compound; functional; remark; result
C15 MgCu2(100)/cubic SrF2(111) contact; r²SCAN+rVV10 with HSE06 band edges; this method failed a lab check: a barrier's change between two metals on one substrate; "electron barrier height 1.94 eV; hole barrier height 7.13 eV"
Fm-3m LiF(100) on P312 SrGeTeO6(11-20); r²SCAN+rVV10 with HSE06 band edges; -; "valence band lineup (LiF measured from SrGeTeO6) -1.70 eV; conduction band lineup (LiF measured from SrGeTeO6) 4.90 eV"